Calculated properties

Task: estimate the PBE result for Zr₆NbGeO₁₆ (C2).
Answer: mean distance from the Nb site to its 4 nearest neighbours 1.958 Å

Task: estimate the PBEsol result for Pb₃Nb₂O₈ (C2).
Answer: mean distance from the Nb site to its 4 nearest neighbours 1.859 Å